Calculated properties

AuCuSr₂ (P2₁/m), lanthanum replacing strontium (next to 3 Au and 4 Cu), 1/16 substitution / PET-MAD-S 1.6 (machine-learned potential) / substitution energy -0.07 eV
BiCs₄Cu₂Sb (Amm2), mercury replacing copper, 1/8 substitution / HSE06 hybrid DFT (remark: doubtful: it includes the strain energy of another functional's geometry) / substitution energy 0.44 eV
Cd2Hg2S3Te (Pm), Ga substituting for Hg (next to 3 S and 1 Te), 1 in 8 / TPSS (remark: doubtful: it includes the strain energy of another functional's geometry) / substitution energy -0.35 eV
L12 TaCo3 (Pm-3m), Ca substituting for Ta, 1 in 8 / HSE06 hybrid DFT / substitution energy 3.81 eV
CrCuAl (P4/nmm), Ga substituting for Al, 1 in 8 / DFT (PBEsol) / substitution energy 0.28 eV
CoPtO4 (I41md), Al substituting for Co, 1 in 4 / r2SCAN meta-GGA (remark: doubtful) / substitution energy -5.05 eV
Cu₃Ga₂Y (P6₃/mmc), germanium replacing gallium, 1/12 substitution / r2SCAN meta-GGA / substitution energy -0.11 eV
orthorhombic magnesium silicon nitride, antimony replacing magnesium, 1/8 substitution / DFT (PBEsol) / substitution energy 6.11 eV
ThSi2-type yttrium disilicide, scandium replacing yttrium, 1/10 substitution / N12 / substitution energy 0.63 eV
Cd₂SeTe₅Zn₄ (P1), boron replacing zinc (site 1 of 4), 1/8 substitution / DFT (PBEsol) / substitution energy 3.10 eV
In₃Mg₃PdRh₂ (P6̄2m), cobalt replacing rhodium, 1/6 substitution / PET-OMat-S (machine-learned potential) / substitution energy 1.43 eV
LaN₂V (P3₁), phosphorus replacing nitrogen, 1/18 substitution / DFT-LDA (remark: doubtful: it includes the strain energy of another functional's geometry) / substitution energy 2.41 eV
Mo3Al2C (P4132), Hg substituting for Al, 1 in 8 / OFR2 (remark: doubtful: it includes the strain energy of another functional's geometry) / substitution energy 1.05 eV
N₅Nb₃V₂ (P6̄m2), oxygen replacing nitrogen (next to 3 Nb and 3 V), 1/20 substitution / DFT (PBEsol) / substitution energy -1.30 eV
Sc6IrTe2 (P31m), P substituting for Te, 1 in 12 / r2SCAN+SOC (remark: doubtful: it includes the strain energy of another functional's geometry) / substitution energy -0.60 eV
tungsten trioxide (P4/nmm), rhenium replacing tungsten, 1/8 substitution / MS0 / substitution energy 2.63 eV